{"compound": "TiN(001)/m-HfO2(010)/TiN(001) stack with 3.7 extra O atoms per nm²", "system": "Hf atom (bonded to 5 O at 1.90 to 2.31 Å; 2.3 Å from the defect's centre; 3.0 Å into the monoclinic HfO2(010) from the electrode's outer plane) at an O vacancy (2.0 Å into the monoclinic HfO2(010) from the electrode's outer plane) in a stack", "method": "PBEsol ΔSCF on r²SCAN geometries", "remark": "atoms' shifts narrowly missed their lab check; one small model of the interface; a lower structure may be missing; a final state screened by an electron from the metal, up to 1 eV under the poorly screened one; the oxide's binding energies are probably too high", "offset of the solid's Fermi-referenced Hf 4f binding energy from the vacuum-referenced Hf 4f ionization energy of gaseous HfF4 [eV]": -8.59}
{"compound": "monoclinic HfO2(010) between Pt(111) electrodes", "system": "mean line of the regular Hf atoms 3 to 5.5 Å from the metal in the monoclinic HfO2(010) in a stack", "method": "LAK ΔSCF on r²SCAN geometries", "remark": "one small model of the interface; the oxide's binding energies are probably too high", "offset of the solid's Fermi-referenced Hf 4f binding energy from the vacuum-referenced Hf 4f ionization energy of gaseous HfF4 [eV]": -8.72}
{"compound": "monoclinic HfO2(010) between W(110) electrodes with 5.6 more O per nm²", "system": "Hf atom (bonded to 7 O at 2.02 to 2.22 Å; 3.3 Å into the monoclinic HfO2(010) from the electrode's outer plane) in a stack", "method": "r²SCAN ΔSCF", "remark": "atoms' shifts narrowly missed their lab check; one small model of the interface; a final state screened by an electron from the metal, up to 1 eV under the poorly screened one; the oxide's binding energies are probably too high", "offset of the solid's Fermi-referenced Hf 4f binding energy from the vacuum-referenced Hf 4f ionization energy of gaseous HfF4 [eV]": -8.80}
{"compound": "TaN(001)/monoclinic HfO2(001)/TaN(001)", "system": "Hf atom (bonded to 6 O at 2.01 to 2.30 Å; 3.1 Å into the monoclinic HfO2(001) from the electrode's outer plane) in a stack", "method": "r²SCAN ΔSCF", "remark": "atoms' shifts narrowly missed their lab check; one small model of the interface; the stack has a lower, rebuilt form; a final state screened by an electron from the metal, up to 1 eV under the poorly screened one; the oxide's binding energies are probably too high", "offset of the solid's Fermi-referenced Hf 4f binding energy from the vacuum-referenced Hf 4f ionization energy of gaseous HfF4 [eV]": -8.36}